* monoclinic Pt4Te4SSe3 [Cm]: DFT-LDA (remark: doubtful: it includes the strain energy of another functional's geometry) formation energy -0.3 eV per atom
* AgPt5 [C2/m]: PET-OMat-S (machine-learned potential) formation energy 0.0 eV per atom
* Mg3Zn3GeS8 [C2/m]: r2SCAN meta-GGA formation energy -1.0 eV per atom
* hexagonal ordered Zr0.5Ti0.5N [P-6m2]: r2SCAN+D3(BJ)-ATM formation energy -1.9 eV per atom
* rhombohedral HgGa4As4Te [R3m]: r2SCAN meta-GGA formation energy -0.3 eV per atom
* trigonal In2CF2 [P-3m1]: DFT-LDA formation energy -0.9 eV per atom
* monoclinic Ca4Si2SeS7 [Pm]: r2SCAN meta-GGA formation energy -1.7 eV per atom
* cubic NbPtCuAl [F-43m]: MACE-MPA-0 (machine-learned potential) formation energy -0.5 eV per atom
* CaMg5N2Bi2 [I4/mmm]: DFT-LDA formation energy -0.8 eV per atom
* MgCN2 [R-3m]: r2SCAN meta-GGA formation energy -0.8 eV per atom; vs expt.: formation enthalpy -60.3 kcal/mol (298 K)
* tetragonal ZnIn2GeN4 [I-42m]: SevenNet-l3i5 (machine-learned potential) formation energy -0.1 eV per atom
* monoclinic CoSr2I6 [C2/m]: SCAN+rVV10 (remark: doubtful: it includes the strain energy of another functional's geometry) formation energy -1.5 eV per atom
* YZrP2 [R-3m]: PET-OMAD-S (machine-learned potential) formation energy -1.6 eV per atom
* monoclinic ScWN3 [P2_1/m]: r2SCAN meta-GGA formation energy -1.2 eV per atom
* cubic Ca2ScNbO6 [Fm-3m]: HSE06 hybrid DFT formation energy -3.2 eV per atom
* Mg4ZnSe5 [R3m]: SevenNet-l3i5 (machine-learned potential) formation energy -1.1 eV per atom